W(110) on TaC(001) (rock salt structure); r²SCAN+rVV10; work of separation 3.99 J/m²; work of adhesion (at most twice the metal's surface energy) 3.99 J/m²; contact angle 89 degrees; spacing 1.51 Å
F-43m BeS(100)/P42/mmc PtS(101); r²SCAN+rVV10 with HSE06 band edges; valence offset (film less substrate) -0.64 eV; conduction offset (film less substrate) 1.88 eV